4H-SiC, P–C complex (P_C–Cᵢ) by HSE (remark: P_C–C_i(0) is lower with its parts further apart) => (+1/0) CTL above the VBM 2.09 eV, (+1/0) CTL below the CBM 1.05 eV, (0/-1) CTL above the VBM 2.31 eV, (0/-1) CTL below the CBM 0.83 eV